{"formula": "etch reaction of SiH₂F-SiH₃ with NH₄⁺/F⁻ (silicon cluster model, Si-Si bond breaking, aqueous)", "case": "with 3 extra water molecules treated explicitly, 1 mol L⁻¹ preassembled etchant, via an associative pathway", "xc": "r²SCAN-D4/SMD//B3LYP-D4", "remark": "this method missed its lab check", "ΔG(separated reactants → reactant complex) at 25 °C [kJ mol⁻¹]": 24.5, "G(first intermediate, adduct) − G(separated reactants) at 25 °C [kJ mol⁻¹]": 1.6, "Gibbs energy of the second transition state relative to the separated reactants (Si-O forms and Si-Si breaks, 25 °C) [kJ/mol]": 66.5, "relative free energy of the bond-cleaved second intermediate bearing a new group on its center (25 °C, sum of isolated reactants set to zero) [kJ mol⁻¹]": 51.3, "ΔG(separated reactants → TS3) at 25 °C with 2 H transfers in TS3 [kJ mol⁻¹]": 48.7, "Gibbs energy ΔG of the post-reactive complex relative to the reactants at infinite separation (25 °C) [kJ mol⁻¹]": -99.2}
{"formula": "aqueous cleavage of the Si-Sb bond of SiH2(OH)-SbH2 (a cluster model of antimony-doped silicon) by F⁻ with NH4⁺", "case": "with 3 extra water molecules treated explicitly, 1 mol L⁻¹ preassembled etchant, via an associative pathway", "xc": "LC-ωPBE-D3(BJ)/SMD//B3LYP-D4", "remark": "this method missed its lab check", "ΔG(separated reactants → reactant complex) at 25 °C [kJ mol⁻¹]": 21.8, "G(first intermediate, adduct) − G(separated reactants) at 25 °C [kJ mol⁻¹]": 28.0, "relative free energy of the bond-cleaved second intermediate bearing a new group on its center (25 °C, sum of isolated reactants set to zero) [kJ mol⁻¹]": 16.6, "TS3 free energy referenced to the free reactants (H transfer, 25 °C) [kJ mol⁻¹]": 31.8, "Gibbs energy ΔG of the post-reactive complex relative to the reactants at infinite separation (25 °C) [kJ mol⁻¹]": -41.6}